Computed values

Task: estimate the DFT-HSE06 result for NaTe (space group P63/mmc, No. 194) (constrained to the NaSe lattice).
Answer: calculated smallest valence-to-conduction band gap at the same k-point 0.967 eV

Task: estimate the GW (G0W0@r2SCAN) result for InCuSr2O3Te (space group P4/nmm, No. 129).
Answer: calculated smallest valence-to-conduction band gap at the same k-point 1.091 eV

Q: What does DD-r2SCANH give for Hg2Zn4TeSSe4 (space group C2) (+3.6% shear strain between [100] and [010])?
A: The calculated smallest valence-to-conduction band gap at the same k-point is 1.395 eV.

Q: What does DFT-HSE06 give for cubic Cu3N (+1.5% uniaxial strain parallel to [111])?
A: The calculated smallest valence-to-conduction band gap at the same k-point is 1.658 eV, the elastic strain energy is 0.618 meV/atom and the σ (uniaxial, tension positive) is 0.959 GPa.
Measurements on Cu3N (Pm-3m) find a smallest direct gap of 1.77 eV (direct Tauc gap, N-rich film sputtered in N2+Ar at 3.5 Pa, surface oxidised, transmission).